Simulation summary

gaseous TaO(OMe)2, name: dimethoxooxotantalum by B2GP-PLYP-D3(BJ)//ωB97X-D3(BJ) (remark: not checked against measurements) -> vertical IP 7.61 eV, adiabatic IE 7.12 eV, EA_v 0.87 eV, adiabatic electron affinity EA_ad 1.00 eV, VDE (anion) 1.10 eV
tetragonal (P42/nmc) Hf0.5Zr0.5O2 with Ga on 6.25% of the cation sites and compensating vacancies on 1.56% of the O sites, clamped to the polar phase's (001) plane at 0% biaxial strain, in its own lowest orientation, one quasi-random Hf15Zr15Ga2O63 cell by DFT-r2SCAN (remark: not checked against measurements; the tetragonal cell is distorted, and is tetragonal only on average) -> minimum pseudocubic lattice parameter 5.038 Å, intermediate pseudocubic lattice parameter 5.079 Å, maximum pseudocubic lattice parameter 5.264 Å
removal of one chlorine atom from an isolated GeClI₃ molecule to leave GeI₃ by B2GP-PLYP-D3(BJ)//ωB97X-D3(BJ) (remark: not checked against measurements) -> D_0 3.47 eV
ε-TaN (P-62m), geometry optimized at the r²SCAN level by r2SCAN + SOC + Boltzmann transport with a constant mean free path (remark: not checked against measurements) -> three-axis average of the transverse orbital MR at a field-mean free path product of 100 T nm 0.35 %, three-axis average of the transverse orbital MR at a field-mean free path product of 1000 T nm 23 %, longitudinal orbital magnetoresistance Δρ/ρ at Bℓ = 100 T nm, averaged over three axes 0.032 %, longitudinal orbital magnetoresistance Δρ/ρ at Bℓ = 1000 T nm, averaged over three axes 1.3 %
otherwise H-covered GaN(0001), reaction GaCH3(g) + NH2* → NH(GaH(CH3))* (insertion in a surface bond) at a surface Ga atom, H on three top atoms in four, a neighbouring Ga bears H, 1.05 nm² cell by r2SCAN+rVV10 (remark: the surface rearranged as it relaxed) -> ZPE correction to the activation barrier, relative to the adsorbed state -0.17 eV, ΔZPE of the transition state relative to the separated reactants -0.06 eV, zero-point correction to E_ads before reaction 0.10 eV, ΔE_ZPE of the product state, referenced to the separated reactants -0.03 eV
MoO(CH2CHCH2) adsorbed on Mo(110) precovered with 10.7 O per nm², 1.12 nm² cell by rev-vdW-DF2 (remark: the layer rearranges into a higher form than its reference, and a lower one may exist; the layer has a lower arrangement that the search missed) -> net charge of the adsorbed species by Bader analysis -0.39 e, change in work function due to adsorption -0.81 eV, highest adsorbate normal-mode frequency (harmonic approximation) 3115 1/cm
amorphous phase of In-Ga-Zn-O with 10:1:1 cation stoichiometry, In atom (with a share of the trapped electrons; neighbours O at 2.08, 2.09, 2.18 and 2.25 Å; nearest metal In at 3.03 Å; 5.25 Å from the defect) at interstitial H (charge -1; as a hydroxyl; nearest metals In at 2.6 Å, In at 2.6 Å, In at 2.8 Å, In at 2.9 Å and In at 3.0 Å) by DFT-r2SCAN (remark: not checked against measurements; a learned potential made the glass; it may ionize in a larger cell; metals trap two of the electrons, and in HSE06 such forms are almost never as stable as charge +1; includes a lasting rearrangement of the glass; without the cell's charged background, about 0.2 eV higher per unit of positive charge; with the core hole its sign may differ) -> In 1s binding energy shift in the initial-state approximation, relative to the In mean in the pristine film 0.41 eV, initial-state In 1s core-level binding energy shift relative to the same atom in the defect-free structure 0.28 eV
tetragonal PbTiO₃(001) thin film (space group P4mm) with vanadium (001) top and bottom electrodes shorted together, 16 cation planes thick, ending in TiO2 below and PbO above, bcc V strained to fit the film, abrupt single-domain model by r2SCAN+rVV10 (remark: not checked against measurements; the electrode is strained by up to 7.9%; carriers spilled into the film in r2SCAN+rVV10, so barriers and fields reflect a pinned band edge, not the interface; sensitive to the k-mesh; such voltages were far off in lab checks, mostly with the wrong sign) -> internal bias voltage at zero displacement field (top minus bottom electron barrier height) 0.19 V
hydrogenated amorphous silicon nitride (SiN:H) with 20% H (modelled as Si44N62H26), reaction Si-H + HBr → Si-Br + H2 of one molecule with one Si-H bond, at one 1.48 Å bond picked as typical, with the attacked Si bonded to 2 H and 2 N, and the leaving H to 1 Si, in the product by r2SCAN+rVV10 (remark: the glass is a bond-switching model) -> atoms-in-molecules (AIM) charge on the Si undergoing attack 2.87 e, q_Bader(Br of the molecule) -0.70 e
free pair of neutral krypton and antimony atoms, lowest-energy electronic solution found, vs. two non-interacting atoms by scalar-relativistic Hartree-Fock (remark: not checked against measurements) -> pair interaction energy at an interatomic distance of 0.3 Å 10837.7 eV, pair interaction energy at an interatomic distance of 0.35 Å 7408.6 eV, pair interaction energy at an interatomic distance of 0.4 Å 5189.2 eV, pair interaction energy at an interatomic distance of 0.45 Å 3667.4 eV, pair interaction energy at an interatomic distance of 0.5 Å 2679.0 eV, pair interaction energy at an interatomic distance of 0.6 Å 1543.2 eV
W on Si's site in free-standing monolayer WSi2N4 by r2SCAN+rVV10 + SOC (remark: such values missed their lab check) -> donor level (+1/0) above Ev 0.21 eV, donor level (+1/0) below Ec 2.01 eV, defect level ε(+1/0) with respect to the vacuum level -5.00 eV, acceptor level (0/-1) above Ev 1.87 eV, acceptor level (0/-1) below Ec 0.36 eV, defect level ε(0/-1) with respect to the vacuum level -3.35 eV
ZrO2 (Pca21), interstitial Ru, in the growth that favours it most, with chemical potentials relative to the elements of 0 eV for Ru by r2SCAN with HSE06 band edges (remark: a lower state may be missing; not checked against measurements) -> E_form (EF at midgap) 4.08 eV
removal of one chlorine atom from an isolated TiCl₂I molecule to leave TiClI by r2SCAN-D4//ωB97X-D3(BJ) (remark: not checked against measurements) -> D_0 4.64 eV
TiP (P63/mmc), r2SCAN structure by DFT-HSE06 -> ρ₀λ product along a (constant mean free path approximation) 21.3 ×10⁻¹⁶ Ω m², (ρ₀λ)_c, constant mean free path 31.0 ×10⁻¹⁶ Ω m², ρ0λ from the directionally averaged conductivity in the constant-mean-free-path approximation 23.8 ×10⁻¹⁶ Ω m²
CH₂C(C)CH₂O* + O* -> CH₂C(C)CHO* + OH* on Ru (10-15) by optB88-vdW//rev-vdW-DF2 (remark: not checked against measurements) -> ΔrE for separately adsorbed species 0.15 eV
acid hydrolysis of the Sn–O bond in the SnO₂ cluster model Sn(OH)₃-OSn(OH)₃ by aqueous H₃O⁺, 2 more waters included explicitly, 1 mol dm⁻³ etchant, proceeds by hydrolysis by r2SCAN-D4/SMD//B3LYP-D4 (remark: this method missed its lab check; the change with temperature is unreliable; the metal has fewer neighbors than in many solids, so may react far more easily than its film; the metal may hold too few waters; ωB97M-V's barriers on metals are below measured ones; forms with a further bridge, which can be much lower, were left out) -> per-bond log10 TST rate (rate in s⁻¹) for 1 M etchant at T = 80 °C 4.4, per-bond log10 TST rate (rate in s⁻¹) for 1 M etchant at T = 160 °C 5.8